a (321)-oriented cubic Cu(NH₃)Cl surface [I2₁3, No. 199] was studied in DFT-r2SCAN, where its surface energy equals 0.14 J m-2.
Within DFT-r2SCAN, the (100) surface of double perovskite Ba2ScTaO6 [Fm-3m] is found to have a surface energy of 1.23 J m-2.
a (110)-oriented tetragonal Zr₃TiO₈ surface [I4̄2m, No. 121] was studied in DFT-r2SCAN, where its surface energy equals 1.58 J m-2.
Within DFT-r2SCAN, the (011) surface of Na2ZnBr4 [Pnma] is found to have a surface energy of 0.23 J m-2.
a (041)-oriented orthorhombic CsDyCdTe₃ surface [Cmcm, No. 63] was studied in r²SCAN+rVV10, where its surface energy equals 0.40 J m-2.
Within DFT-r2SCAN, a (101̄1)-oriented rhombohedral Zn₃InAlO₆ surface [R3m, No. 160] is found to have a surface energy of 1.15 J m-2.
a (0001)-oriented hexagonal Rh₆Sn₃B₂Bi₂ surface [P6̄2m, No. 189] was studied in DFT-r2SCAN, where its surface energy equals 0.18 J m-2.
Within DFT-r2SCAN, a (201)-oriented monoclinic Y₂Os₃B₅ surface [C2, No. 5] is found to have a surface energy of 2.17 J m-2.
Within DFT-PBEsol, the (201) surface of cubic chromium monosilicide (CrSi) [P2₁3, No. 198] (no spin) is found to have a surface energy of 2.64 J m-2.
Within DFT-r2SCAN, a (311)-oriented cubic Rh₆In₂Si surface [Fm3̄m, No. 225] is found to have a surface energy of 1.50 J m-2.
Within DFT-r2SCAN, a (010)-oriented orthorhombic CuMg₁₄AlO₁₆ surface [Pmmm, No. 47] is found to have a surface energy of 0.98 J m-2.
Within r²SCAN+rVV10, a (0001)-oriented rhombohedral SnGe₇Te₈ surface [R3m, No. 160] is found to have a surface energy of 0.39 J m-2.
a (021)-oriented orthorhombic TaNbB surface [Cmcm, No. 63] was studied in r²SCAN+rVV10, where its surface energy equals 3.42 J m-2.
a (101̄1)-oriented rhombohedral PtAu₂Sn₄ surface [R3̄m, No. 166] was studied in r²SCAN+rVV10, where its surface energy equals 0.74 J m-2.
The (100) surface of La5SbTe4 [I4/m] was studied in r²SCAN+rVV10, where its surface energy equals 0.78 J m-2.
Within DFT-r2SCAN, a (101̄1)-oriented hexagonal IrAl₃ surface [P6₃/mmc, No. 194] is found to have a surface energy of 1.31 J m-2.
Within DFT-r2SCAN, the (103) surface of ZnTa2O6 [P42/mnm] is found to have a surface energy of 1.24 J m-2.
a (011̄4)-oriented trigonal Mn₆Co₅Ge surface [P3m1, No. 156] was studied in DFT-r2SCAN, where its surface energy equals 2.20 J m-2.
Within DFT-r2SCAN, a (101̄3)-oriented hexagonal Hf₃ZrN₄ surface [P6₃/mmc, No. 194] is found to have a surface energy of 2.12 J m-2.
Within DFT-r2SCAN, the (011) surface of orthorhombic Sr2Si [Pnma] is found to have a surface energy of 0.64 J m-2.
a (107)-oriented tetragonal Zr₂Zn surface [I4/mmm, No. 139] was studied in DFT-r2SCAN, where its surface energy equals 1.77 J m-2.
Within DFT-r2SCAN, a (010)-oriented monoclinic Hf₂CuGa₃ surface [Cm, No. 8] is found to have a surface energy of 1.73 J m-2.
The (110) surface of FeIr7 [Fm-3m] was studied in DFT-r2SCAN, where its surface energy equals 2.90 J m-2.
Within DFT-r2SCAN, the (201̄) surface of monoclinic disodium hexatitanate (Na₂Ti₆O₁₃) [C2/m, No. 12] is found to have a surface energy of 0.83 J m-2.
a (112)-oriented orthorhombic ScRhSi₂ surface [Pnma, No. 62] was studied in DFT-r2SCAN, where its surface energy equals 1.81 J m-2.
Within DFT-r2SCAN, a (110)-oriented tetragonal Cd₂SnSiP₄ surface [I4̄, No. 82] is found to have a surface energy of 0.75 J m-2.
The (221) surface of MgZr8 [Cmcm] was studied in DFT-r2SCAN, where its surface energy equals 1.68 J m-2.
Within DFT-r2SCAN, the (010) surface of Na2ZnS2 [Ibam] is found to have a surface energy of 0.33 J m-2.
The (0001) surface of Cu5Ge [R32] was studied in DFT-r2SCAN, where its surface energy equals 1.24 J m-2.
Within r²SCAN+rVV10, a (101̄1)-oriented rhombohedral CaRh₃Ge₇ surface [R3̄c, No. 167] is found to have a surface energy of 1.41 J m-2.
Within r²SCAN+U+rVV10, the (100) surface of CaMnO3 [Pnma] is found to have a surface energy of 1.62 J m-2.
Within DFT-r2SCAN, a (213̄1)-oriented hexagonal ErFe₄B surface [P6/mmm, No. 191] is found to have a surface energy of 2.42 J m-2.